Computed values

- vapor-phase ligand metathesis of MoCl₅ with Al(CH₃)₃ giving Mo(CH₃)Cl₄ and Al(CH₃)₂Cl: ωB97X-D3(BJ) length of the reacting Mo–Cl bond in the first reactant 2.28 angstrom, Mayer bond order (MBO) of the reactive Mo–Cl bond in the first reactant 1.13, Hirshfeld charge q_Mo in reactant 1 0.65 e, second reactant's reacting Al–C bond length 1.96 angstrom, Mayer's bond order for the reacting aluminum-carbon bond in the second-listed reactant 1.05, Al Hirshfeld charge (reactant 2) 0.59 e
- gaseous MoClBr3⁺, doublet, cation of: tribromochloromolybdenum: ωB97X-D3(BJ) Mo–Cl separation 2.157 angstrom, center-to-ligand Mo-Br separation 2.293 angstrom, minimum Br-Mo-Br angle 107 °, maximum Br–Mo–Br valence angle 110 °, narrowest Br–Mo–Cl angle 107 °, maximum Br-Mo-Cl angle 113 °